Computed values

Task: estimate the r2SCAN+rVV10 result for W5/Ir(111) (most stable 3D or vertical isomer).
Answer: shortest W-W distance within the cluster 2.44 Å, shortest distance to a surface Ir atom 2.44 Å, net Bader charge on the cluster 2.37 e, net Hirshfeld spin moment on the cluster 0.0 μB and adhesion energy against the free cluster frozen in this shape (positive if bound) 17.85 eV